ordered ZnS0.4Se0.6 (space group Cm), Cu-on-Zn substitution (Cu(Zn)) (site 3 of 3), 1 out of 15 by DFT-LDA (remark: doubtful) → total magnetic moment per cell 0.414 Bohr magnetons, largest atomic spin magnetic moment 0.114 Bohr magnetons
Zr4FeGa (space group P4/mcc), (110) surface, 4.6 Å thick layer by N12 → electron work function 3.13 eV